First-principles data

DFT (r2SCAN) run on Zn4Au2Ba3 (C2/m) finished: g(E_F) = 0.60 per eV per atom
DFT (r2SCAN) run on MnHf4Sb2 (I4/mcm) finished: Hf spin moment magnitude (with SOC) = 0.16 μB, Mn spin moment magnitude (with SOC) = 2.11 μB
r²SCAN+rVV10 run on Ba2Rh3Bi4 (Fmmm) finished: plasma frequency = 1.99 eV, rms Fermi velocity ⟨v_F²⟩^(1/2) = 2.90 ×10⁵ m/s, product of electrical resistivity ρ and carrier mean free path λ = 39.8 ×10⁻¹⁶ Ω m², minimum unscreened plasma frequency = 1.62 eV, largest principal plasma frequency = 2.36 eV, resistivity scaling figure of merit ρλ for the best axis = 27.9 ×10⁻¹⁶ Ω m²
DFT (r2SCAN) run on AlAgSr (P21/c) finished: reflectance at a wavelength of 450 nm = 53 %, reflectance at a wavelength of 550 nm = 59 %, reflectance at a wavelength of 633 nm = 66 %, reflectance at a wavelength of 650 nm = 66 %
r²SCAN+rVV10 run on UCl3·6H2O (P2/c) finished: shortest O–H distance = 0.97 angstrom, shortest H–Cl distance = 2.11 angstrom, shortest U–O distance = 2.46 angstrom
DFT (r2SCAN) run on Al3Pd12Zr (P4/mmm) finished: V/N = 14.9 Å3/atom
DFT (r2SCAN) run on InPdRhTi (F-43m) finished: ΔH_f = -0.65 eV per atom
DFT (r2SCAN) run on Sc2Cu2Sr3O5S2 (I4/mmm) finished: CBM effective mass = 0.44 mₑ
DFT (r2SCAN) run on V2Se3 (C2/c) finished: 3d orbital population per V atom (occupied states) = 3.7, mean energy of the filled vanadium 3d states measured from the Fermi level = -2.00 eV, 4p orbital population per Se atom (occupied states) = 4.6, mean energy of the filled selenium 4p states measured from the Fermi level = -3.43 eV
r²SCAN+rVV10 run on Np2OCl8 (Immm) finished: electron density-of-states effective mass = 20 mₑ, effective DOS N_c (T = 300 K) = 2.3e+21 cm⁻³, energy distance to the next-lowest conduction band with the same spin orientation = 0.00 eV, effective mass of holes = 6.1 mₑ, valence band DOS mass = 6.6 mₑ, N_v at 300 K = 4.3e+20 cm⁻³
DFT (r2SCAN) run on IrFe (C2/m) finished: shortest Fe–Ir distance = 2.61 angstrom
DFT (r2SCAN) run on AmGaTeO6 (P-31c) finished: computed VBM–CBM gap = 0.61 eV